Simulation summary

compound & system & method & remark & result \\
\hline
gaseous RhOI2 & name: diiodooxorhodium & binary-encounter-Bethe (BEB) theory on G0W0 levels//ωB97X-D3(BJ) & not checked against measurements & total electron impact ionisation cross-section at 10 eV 0.127 Å²; total electron impact ionisation cross-section at 12 eV 1.53 Å²; total electron impact ionisation cross-section at 15 eV 4.34 Å²; total electron impact ionisation cross-section at 20 eV 8.38 Å²; total electron impact ionisation cross-section at 30 eV 13.4 Å²; total electron impact ionisation cross-section at 50 eV 16.8 Å² \\
gaseous TiFCl2 & name: dichlorofluorotitanium & binary-encounter-Bethe (BEB) theory on Hartree-Fock orbitals with an ωB97M-V threshold & not checked against measurements & total electron impact ionisation cross-section at 10 eV 0.0189 Å²; total electron impact ionisation cross-section at 12 eV 0.119 Å²; total electron impact ionisation cross-section at 15 eV 0.913 Å²; total electron impact ionisation cross-section at 20 eV 3.16 Å² \\
gaseous V(O)Me2 & name: dimethyloxovanadium & binary-encounter-Bethe (BEB) theory on Hartree-Fock orbitals with an ωB97M-V threshold & not checked against measurements & total electron impact ionisation cross-section at 10 eV 0.0649 Å²; total electron impact ionisation cross-section at 12 eV 0.349 Å² \\
gaseous Nb(NtBu)(OH)3 & name: (tert-butylimido)trihydroxoniobium & binary-encounter-Bethe (BEB) theory on G0W0 levels//ωB97X-D3(BJ) & not checked against measurements & total electron impact ionisation cross-section at 10 eV 0.108 Å²; total electron impact ionisation cross-section at 12 eV 0.715 Å²; total electron impact ionisation cross-section at 15 eV 3.17 Å²; total electron impact ionisation cross-section at 20 eV 8.54 Å²; total electron impact ionisation cross-section at 30 eV 16.2 Å²; total electron impact ionisation cross-section at 50 eV 22.9 Å² \\
gaseous Nb(NtBu)Br3 & name: tribromo(tert-butylimido)niobium & binary-encounter-Bethe (BEB) theory on G0W0 levels//ωB97X-D3(BJ) & not checked against measurements & total electron impact ionisation cross-section at 10 eV 0.0211 Å²; total electron impact ionisation cross-section at 12 eV 1.20 Å²; total electron impact ionisation cross-section at 15 eV 5.57 Å²; total electron impact ionisation cross-section at 20 eV 13.1 Å²; total electron impact ionisation cross-section at 30 eV 22.7 Å²; total electron impact ionisation cross-section at 50 eV 29.8 Å² \\
gaseous SiH2(AsH3) & name: (arsine)dihydridosilicon & binary-encounter-Bethe (BEB) theory on G0W0 levels//ωB97X-D3(BJ) & not checked against measurements & total electron impact ionisation cross-section at 10 eV 0.688 Å²; total electron impact ionisation cross-section at 12 eV 1.57 Å²; total electron impact ionisation cross-section at 15 eV 3.27 Å²; total electron impact ionisation cross-section at 20 eV 6.03 Å²; total electron impact ionisation cross-section at 30 eV 9.18 Å²; total electron impact ionisation cross-section at 50 eV 10.7 Å² \\
gaseous AgCl(NH3) & name: amminechlorosilver & binary-encounter-Bethe (BEB) theory on G0W0 levels//ωB97X-D3(BJ) & not checked against measurements & total electron impact ionisation cross-section at 10 eV 0.313 Å²; total electron impact ionisation cross-section at 12 eV 1.27 Å²; total electron impact ionisation cross-section at 15 eV 3.19 Å²; total electron impact ionisation cross-section at 20 eV 5.96 Å²; total electron impact ionisation cross-section at 30 eV 9.76 Å²; total electron impact ionisation cross-section at 50 eV 12.8 Å² \\
gaseous TeH(NHtBu) & name: (tert-butylamido)hydridotellurium & binary-encounter-Bethe (BEB) theory on G0W0 levels//ωB97X-D3(BJ) & not checked against measurements & total electron impact ionisation cross-section at 10 eV 0.725 Å²; total electron impact ionisation cross-section at 12 eV 1.76 Å²; total electron impact ionisation cross-section at 15 eV 4.15 Å²; total electron impact ionisation cross-section at 20 eV 8.77 Å²; total electron impact ionisation cross-section at 30 eV 15.1 Å²; total electron impact ionisation cross-section at 50 eV 19.6 Å² \\
gaseous AsH2Et & name: ethylarsine & binary-encounter-Bethe (BEB) theory on G0W0 levels//ωB97X-D3(BJ) & not checked against measurements & total electron impact ionisation cross-section at 10 eV 0.0992 Å²; total electron impact ionisation cross-section at 12 eV 0.561 Å²; total electron impact ionisation cross-section at 15 eV 1.96 Å²; total electron impact ionisation cross-section at 20 eV 4.63 Å²; total electron impact ionisation cross-section at 30 eV 8.27 Å²; total electron impact ionisation cross-section at 50 eV 10.8 Å² \\
gaseous HfCp(NH2)3 & name: triamido(cyclopentadienyl)hafnium & binary-encounter-Bethe (BEB) theory on G0W0 levels//ωB97X-D3(BJ) & not checked against measurements & total electron impact ionisation cross-section at 10 eV 0.763 Å²; total electron impact ionisation cross-section at 12 eV 2.37 Å²; total electron impact ionisation cross-section at 15 eV 5.47 Å²; total electron impact ionisation cross-section at 20 eV 11.1 Å²; total electron impact ionisation cross-section at 30 eV 18.8 Å²; total electron impact ionisation cross-section at 50 eV 24.9 Å² \\
gaseous Si(OMe)(OEt) & name: ethoxo(methoxo)silicon & binary-encounter-Bethe (BEB) theory on G0W0 levels//ωB97X-D3(BJ) & not checked against measurements & total electron impact ionisation cross-section at 10 eV 0.123 Å²; total electron impact ionisation cross-section at 12 eV 0.606 Å²; total electron impact ionisation cross-section at 15 eV 2.07 Å²; total electron impact ionisation cross-section at 20 eV 5.34 Å²; total electron impact ionisation cross-section at 30 eV 10.3 Å²; total electron impact ionisation cross-section at 50 eV 14.5 Å² \\
gaseous ZnEt(OtBu) & name: (tert-butoxo)(ethyl)zinc & binary-encounter-Bethe (BEB) theory on G0W0 levels//ωB97X-D3(BJ) & not checked against measurements & total electron impact ionisation cross-section at 10 eV 0.105 Å²; total electron impact ionisation cross-section at 12 eV 0.685 Å²; total electron impact ionisation cross-section at 15 eV 2.73 Å²; total electron impact ionisation cross-section at 20 eV 7.46 Å²; total electron impact ionisation cross-section at 30 eV 14.5 Å²; total electron impact ionisation cross-section at 50 eV 20.5 Å² \\
gaseous AsMe2(NEt2) & name: (diethylamino)dimethylarsine & binary-encounter-Bethe (BEB) theory on G0W0 levels//ωB97X-D3(BJ) & not checked against measurements & total electron impact ionisation cross-section at 10 eV 0.592 Å²; total electron impact ionisation cross-section at 12 eV 1.52 Å²; total electron impact ionisation cross-section at 15 eV 4.09 Å²; total electron impact ionisation cross-section at 20 eV 9.89 Å²; total electron impact ionisation cross-section at 30 eV 18.1 Å²; total electron impact ionisation cross-section at 50 eV 24.3 Å² \\
gaseous As(NH2)3 & name: triaminoarsine & binary-encounter-Bethe (BEB) theory on G0W0 levels//ωB97X-D3(BJ) & not checked against measurements & total electron impact ionisation cross-section at 10 eV 0.244 Å²; total electron impact ionisation cross-section at 12 eV 0.981 Å²; total electron impact ionisation cross-section at 15 eV 2.47 Å²; total electron impact ionisation cross-section at 20 eV 5.10 Å²; total electron impact ionisation cross-section at 30 eV 8.88 Å²; total electron impact ionisation cross-section at 50 eV 12.0 Å² \\
gaseous P(tBu)Cl2 & name: (tert-butyl)dichlorophosphine & binary-encounter-Bethe (BEB) theory on G0W0 levels//ωB97X-D3(BJ) & not checked against measurements & total electron impact ionisation cross-section at 10 eV 0.0953 Å²; total electron impact ionisation cross-section at 12 eV 0.589 Å²; total electron impact ionisation cross-section at 15 eV 2.98 Å²; total electron impact ionisation cross-section at 20 eV 8.17 Å²; total electron impact ionisation cross-section at 30 eV 15.4 Å²; total electron impact ionisation cross-section at 50 eV 21.1 Å² \\
gaseous InH2(OMe) & name: dihydrido(methoxo)indium & binary-encounter-Bethe (BEB) theory on Hartree-Fock orbitals with an ωB97M-V threshold & not checked against measurements & total electron impact ionisation cross-section at 10 eV 0.0443 Å²; total electron impact ionisation cross-section at 12 eV 0.370 Å²; total electron impact ionisation cross-section at 15 eV 1.32 Å²; total electron impact ionisation cross-section at 20 eV 3.24 Å² \\
gaseous CoCl(CO) & name: carbonylchlorocobalt & binary-encounter-Bethe (BEB) theory on G0W0 levels//ωB97X-D3(BJ) & not checked against measurements & total electron impact ionisation cross-section at 10 eV 0.0565 Å²; total electron impact ionisation cross-section at 12 eV 0.516 Å²; total electron impact ionisation cross-section at 15 eV 1.61 Å²; total electron impact ionisation cross-section at 20 eV 3.35 Å²; total electron impact ionisation cross-section at 30 eV 6.18 Å²; total electron impact ionisation cross-section at 50 eV 8.86 Å² \\